Computed values

DFT (PBEsol) run on Ti2RhB2 (Cmmm, no. 65) finished: logarithmic mean energy of the phonons that couple = 24.1 meV, London penetration depth without defects = 49 nm, coherence length without defects = 575 nm, spread of the superconducting gap over the Fermi surface = 92 %, product of λ and the phonons' mean square energy = 559 meV²
DFT (PBEsol) run on rock-salt LaTe (Fm-3m) finished: logarithmic mean energy of the phonons that couple = 8.5 meV, London penetration depth without defects = 47 nm, coherence length without defects = 2985 nm, product of λ and the phonons' mean square energy = 49 meV²
DFT (PBEsol) run on Sr2LaNi (Cmcm, no. 63) finished: logarithmic mean energy of the phonons that couple = 7.9 meV, London penetration depth without defects = 91 nm, coherence length without defects = 1583 nm, product of λ and the phonons' mean square energy = 38 meV²
DFT (PBEsol) run on La3Ge (Pm-3m) finished: logarithmic mean energy of the phonons that couple = 8.1 meV, London penetration depth without defects = 65 nm, coherence length without defects = 18 nm, spread of the superconducting gap over the Fermi surface = 13 %, product of λ and the phonons' mean square energy = 121 meV²
DFT (PBEsol) run on CuS (Cm) finished: logarithmic mean energy of the phonons that couple = 10.9 meV, product of λ and the phonons' mean square energy = 118 meV²
DFT (PBEsol) run on ScAgHg2 (Fm-3m, no. 225) finished: logarithmic mean energy of the phonons that couple = 5.6 meV, London penetration depth without defects = 45 nm, coherence length without defects = 1286 nm, product of λ and the phonons' mean square energy = 58 meV²
DFT (PBEsol) run on rock-salt HfN (Fm-3m) finished: logarithmic mean energy of the phonons that couple = 25.7 meV, London penetration depth without defects = 28 nm, coherence length without defects = 122 nm, spread of the superconducting gap over the Fermi surface = 44 %, product of λ and the phonons' mean square energy = 1095 meV²
DFT (PBEsol) run on La2Yb (Immm) finished: logarithmic mean energy of the phonons that couple = 7.0 meV, London penetration depth without defects = 79 nm, coherence length without defects = 39 nm, spread of the superconducting gap over the Fermi surface = 48 %, product of λ and the phonons' mean square energy = 56 meV²
DFT (PBEsol) run on La7Lu (Fm-3m, no. 225) finished: logarithmic mean energy of the phonons that couple = 7.4 meV, London penetration depth without defects = 91 nm, coherence length without defects = 21 nm, spread of the superconducting gap over the Fermi surface = 18 %, product of λ and the phonons' mean square energy = 79 meV²
DFT (PBEsol) run on Ni2CuCdN (P4/mmm, no. 123) finished: logarithmic mean energy of the phonons that couple = 18.5 meV, product of λ and the phonons' mean square energy = 127 meV²
DFT (PBEsol) run on ThMg2 (P63/mmc, no. 194) finished: logarithmic mean energy of the phonons that couple = 6.4 meV, London penetration depth without defects = 86 nm, coherence length without defects = 72 nm, spread of the superconducting gap over the Fermi surface = 33 %, product of λ and the phonons' mean square energy = 85 meV²
DFT (PBEsol) run on LaIr2Al (R-3m, no. 166) finished: logarithmic mean energy of the phonons that couple = 10.5 meV, London penetration depth without defects = 92 nm, coherence length without defects = 526 nm, product of λ and the phonons' mean square energy = 86 meV²
DFT (PBEsol) run on NiGa (P6/mmm, no. 191) finished: logarithmic mean energy of the phonons that couple = 18.4 meV, product of λ and the phonons' mean square energy = 89 meV²
DFT (PBEsol) run on Ra2ZnSi (P63/mmc, no. 194) finished: logarithmic mean energy of the phonons that couple = 8.5 meV, product of λ and the phonons' mean square energy = 62 meV²
DFT (PBEsol) run on D019 Ti3Al finished: logarithmic mean energy of the phonons that couple = 21.9 meV, product of λ and the phonons' mean square energy = 125 meV²
DFT (PBEsol) run on LaRh6Si4 (P-6m2, no. 187) finished: logarithmic mean energy of the phonons that couple = 21.4 meV, product of λ and the phonons' mean square energy = 144 meV²
r2SCAN meta-GGA run on ScGe2 (Cmcm) finished: logarithmic mean energy of the phonons that couple = 16.7 meV, London penetration depth without defects in r2SCAN = 43 nm, coherence length without defects in r2SCAN = 584 nm, spread of the superconducting gap over the Fermi surface in r2SCAN = 43 %, product of λ and the phonons' mean square energy in r2SCAN = 186 meV²
DFT (PBEsol) run on NbGeSb (P4/nmm, no. 129) finished: logarithmic mean energy of the phonons that couple = 17.9 meV, product of λ and the phonons' mean square energy = 64 meV²
DFT (PBEsol) run on SrZn2 (P6/mmm, no. 191) finished: logarithmic mean energy of the phonons that couple = 8.8 meV, London penetration depth without defects = 41 nm, coherence length without defects = 662 nm, spread of the superconducting gap over the Fermi surface = 49 %, product of λ and the phonons' mean square energy = 69 meV²
DFT (PBEsol) run on fluorite-type NbH2 (Fm-3m, no. 225) finished: logarithmic mean energy of the phonons that couple = 22.8 meV, London penetration depth without defects = 39 nm, coherence length without defects = 1438 nm, product of λ and the phonons' mean square energy = 1023 meV²
DFT (PBEsol) run on Zr2TcAg (P4/mmm, no. 123) finished: logarithmic mean energy of the phonons that couple = 13.5 meV, London penetration depth without defects = 52 nm, coherence length without defects = 131 nm, spread of the superconducting gap over the Fermi surface = 40 %, product of λ and the phonons' mean square energy = 170 meV²
DFT (PBEsol) run on La2Cu (C2/m, no. 12) finished: logarithmic mean energy of the phonons that couple = 7.0 meV, London penetration depth without defects = 79 nm, coherence length without defects = 46 nm, spread of the superconducting gap over the Fermi surface = 23 %, product of λ and the phonons' mean square energy = 71 meV²
DFT (PBEsol) run on Mg2TlGa (Fm-3m, no. 225) finished: logarithmic mean energy of the phonons that couple = 6.6 meV, London penetration depth without defects = 29 nm, coherence length without defects = 458 nm, spread of the superconducting gap over the Fermi surface = 48 %, product of λ and the phonons' mean square energy = 91 meV², depairing current density without defects = 26 MA/cm²
DFT (PBEsol) run on LuCu4Ag (F-43m, no. 216) finished: logarithmic mean energy of the phonons that couple = 14.9 meV, product of λ and the phonons' mean square energy = 83 meV²
DFT (PBEsol) run on hexagonal ReB2 finished: logarithmic mean energy of the phonons that couple = 34.9 meV, product of λ and the phonons' mean square energy = 569 meV²
r2SCAN meta-GGA run on Ca2AgAl3 (R-3m) finished: logarithmic mean energy of the phonons that couple = 21.2 meV, London penetration depth without defects in r2SCAN = 46 nm, coherence length without defects in r2SCAN = 2479 nm, product of λ and the phonons' mean square energy in r2SCAN = 220 meV²
DFT (PBEsol) run on CaAu2 (Imma, no. 74) finished: logarithmic mean energy of the phonons that couple = 6.6 meV, product of λ and the phonons' mean square energy = 29 meV²
DFT (PBEsol) run on cubic Laves phase YPt2 finished: logarithmic mean energy of the phonons that couple = 5.8 meV, London penetration depth without defects = 67 nm, coherence length without defects = 485 nm, spread of the superconducting gap over the Fermi surface = 102 %, product of λ and the phonons' mean square energy = 57 meV²
DFT (PBEsol) run on PdH (F-43m, no. 216) finished: logarithmic mean energy of the phonons that couple = 19.7 meV, product of λ and the phonons' mean square energy = 1462 meV²
DFT (PBEsol) run on ThIrP (P3m1) finished: logarithmic mean energy of the phonons that couple = 11.0 meV, London penetration depth without defects = 74 nm, coherence length without defects = 492 nm, product of λ and the phonons' mean square energy = 144 meV², thermodynamic critical field at 0 K = 7 mT
DFT (PBEsol) run on TaV2Os (F-43m, no. 216) finished: logarithmic mean energy of the phonons that couple = 23.4 meV, product of λ and the phonons' mean square energy = 142 meV²
DFT (PBEsol) run on BaSr (Pm-3m) finished: logarithmic mean energy of the phonons that couple = 4.8 meV, product of λ and the phonons' mean square energy = 7 meV²